Computed values

Q: What does ωB97M-V/SMD//B3LYP-D4 with no outer waters give for aqueous-phase [Ta(C2O4)(OH)4]− (distorted octahedral, singlet, ligand bound by 2 carboxyl O; ligand, in any protonation state: oxalate)?
A: The lowest Wiberg bond index (WBI) among the Ta–carboxyl O bonds is 0.40, the maximum bond order (Wiberg) between Ta and a coordinated carboxyl O is 0.47, the WBI_min(Ta–OH) is 0.85 and the largest Ta–hydroxide Wiberg bond order is 0.95.